{"formula": "SrHfB4C4", "sg": "No. 83", "xc": "PET-OMAD-S (machine-learned potential)", "elastic stiffness constant C44 [GPa]": 84.13, "Voigt-Reuss-Hill Poisson ratio ν_VRH": 0.221, "polycrystalline longitudinal sound velocity [km s⁻¹]": 7.636, "transverse wave speed cT in a polycrystalline solid [km s⁻¹]": 4.573, "θD^el [K]": 703.4}
{"formula": "CdZn2O3", "sg": "No. 44", "case": "+0.75% equibiaxial strain in (001)", "xc": "GGA-PBEsol", "strain energy Es [meV per atom]": 0.320, "average in-plane stress (tensile positive) [GPa]": 0.547}
{"formula": "ZrTiPd2Sn2", "sg": "No. 115", "xc": "GGA-PBEsol", "lowest zone-centre optic mode frequency (negative when imaginary) [1/cm]": 100.9}
{"formula": "Sn2Pt2S7Se", "sg": "No. 8", "xc": "rSCAN", "electron band mass [mₑ]": 0.45}
{"formula": "W3MoO8", "sg": "No. 187", "xc": "r²SCAN", "mean high-frequency relative permittivity": 8.645, "long-wavelength index of refraction (isotropic average)": 2.940}
{"formula": "Mg2Cd2Zn3O7", "sg": "No. 160", "case": "-1.2% equibiaxial strain in (0001)", "xc": "GGA-PBE", "strain energy Es [meV per atom]": 2.316, "average in-plane stress (tensile positive) [GPa]": -2.301}
{"formula": "NiAl5", "sg": "Immm", "case": "at 1.5 GPa", "xc": "LDA", "electronic DOS in a window of about ±0.4 eV centered on the Fermi energy [states/eV per atom]": 0.409}
{"formula": "MgZn3Te4", "sg": "P63mc", "xc": "GGA-PBEsol", "E_f [eV per atom]": -0.49}
{"formula": "IrNiSi4", "sg": "No. 166", "xc": "PET-OMat-S (machine-learned potential)", "atomic volume [Å3/atom]": 14.5}
{"formula": "NaLaZn2Cd2P4", "sg": "No. 6", "case": "ε_[010] = +3%, uniaxial", "xc": "GGA-PBEsol", "calculated minimum direct band gap [eV]": 0.537}
{"formula": "Ga2AlNAs2", "sg": "No. 8", "xc": "r²SCAN", "mean distance between the nitrogen site and the 4 closest atoms [angstrom]": 2.029}
{"formula": "HfV3O8", "sg": "C222", "xc": "GGA-PBEsol", "atomic volume [Å3/atom]": 11.4}
{"formula": "PbSi3C3Sn", "sg": "No. 156", "case": "cell parameters taken from GeSi3C3Sn", "xc": "GGA-PBE", "mean nearest-neighbour (NN) spacing [angstrom]": 1.998, "mean distance between the lead site and the 4 closest atoms [angstrom]": 2.644}
{"formula": "SnS2", "case": "two-dimensional structure", "xc": "SCAN", "ionization potential [eV]": 7.13}
{"formula": "Bi2ZrWO8", "sg": "No. 5", "case": "-1.2% equibiaxial strain in (010)", "xc": "MACE-MPA-0 (machine-learned potential)", "strain energy Es [meV per atom]": 3.058, "average in-plane stress (tensile positive) [GPa]": -2.957}
{"formula": "Mg2HgZnO4", "sg": "No. 123", "xc": "GGA-PBEsol", "atomic volume [Å3/atom]": 11.2}